Computed values

Crystal, Space group, Case, Method, Remark, Result
SrPdH4, "Immm, #71", sheared by +4.5% between the [001] and [100] axes, DFT (r2SCAN), -, mean nearest-neighbor separation 1.804 Å; minimum first-shell distance around H 1.632 Å; longest H bond length in the first coordination shell 1.632 Å
Li2BaCaSb2, P-3m1, -, MACE-MPA-0 (machine-learned potential), -, "elastic modulus C44 27.80 GPa; VRH Poisson's ratio 0.207; speed of sound (longitudinal, polycrystalline) 4.050 km s⁻¹; shear sound speed (polycrystalline) 2.461 km s⁻¹; elastic Debye temperature θD 266.8 K"
ScAg, "Cmcm, #63", -, DFT-PBEsol, -, calculated density 6.433 g cm⁻³; mean nearest-neighbor separation 2.865 Å; lattice parameter a 3.232 Å; b lattice parameter 10.55 Å; lattice parameter c 4.630 Å; mean bond length between the Sc site and its 7 nearest neighbours 2.901 Å
PtRuNi2Si2, "P4mm, #99", -, DFT (r2SCAN), -, calculated density 10.56 g cm⁻³; mean nearest-neighbor separation 2.324 Å; lattice parameter a 3.502 Å; lattice parameter c 6.026 Å; mean bond length between the Ru site and its 13 nearest neighbours 2.750 Å
Li2BiAsO6, "C2, #5", -, hybrid DFT (HSE06), doubtful, mh* (harmonic average over directions) 2.955 m₀
ZrSn6, "Fm-3m, #225", cell parameters taken from ZrIn6, MS-PBEl, -, calculated VBM–CBM gap 0.00 eV
SbNO, "Cc, #9", +1% biaxial strain parallel to (001), DFT (r2SCAN), -, E_strained − E_unstrained 0.371 meV atom⁻¹; ⟨σ∥⟩ (tension positive) 0.306 GPa
In2SSe2, "Cm, #8", -, hybrid DFT (HSE06), -, calculated smallest direct gap 1.236 eV